Computed values

CoNi3Si8 (Cmmm), Ge substituting for Si (next to 2 Co, 2 Ni and 6 Si), 12.5% Ge by PBE -> near-Fermi-level density of states (DOS, window half-width ≈ 0.4 eV) 0.222 states/eV per atom
wurtzite gallium monophosphide(10$\bar{1}$0), t$_{film}$ = 13.4 Å by PBE+D3(BJ) -> ionization potential 5.21 eV; vs measured: GaP (F-43m): ionisation energy 5.83 eV (photothreshold)